Computed values

When the reaction Si4H10(g) → Si2H5* + Si2H5* (dissociative adsorption) at two neighbouring rebonded atoms at a step's foot (bare Si and bare Si) on Si(001)-(2×1):H surface with SB steps of the rebonded type, bare only at the reaction site (cell cross-section 4.73 nm² parallel to the surface) is calculated with rev-vdW-DF2//r2SCAN+rVV10 (remark: not checked against measurements), the E_ads before reaction (negative = bound) is -0.94 eV and the E_rxn (product vs. separated reactants) is -2.82 eV.

When the etch step (*O)3Si(CH3) + HF(g) → (*O)2SiF(CH3) + *OH (HF breaking the Si-O back bond) on a-SiO₂ (4.1 Si-CH₃/nm²) (surface Si with pre-reaction bonds to O of 1.62, 1.64 and 1.67 Å and to C of 1.85 Å, of which the 1.62 Å one breaks, lateral cell area 1.45 nm²) is calculated with HSE06-D3(BJ)//r2SCAN+rVV10 with a ωB97M-V cluster correction (remark: not checked against measurements; one patch of a glass that a learned potential made; one site of one small amorphous model), the adsorption energy E_ads before reaction (negative = exothermic) is -0.37 eV.

When the etch step (*Si)GeF3 + H(g) → *Si• + GeHF3(g) (H• breaking the last Ge-Si back bond, from the Ge side; once the site has reacted with 2 F2) on Si0.5Ge0.5(100)-(2×1), with one F on each dimer atom (at a site where one Ge atom starts bonded to F at 1.70, F at 1.74, F at 1.75, Si at 2.38 Å, 1.22 nm² cell) is calculated with r2SCAN+rVV10 (remark: not checked against measurements; one random arrangement of the alloy), the E_ads before reaction (negative = bound) is -0.04 eV and the E_rxn, isolated reactants to isolated products is -1.15 eV.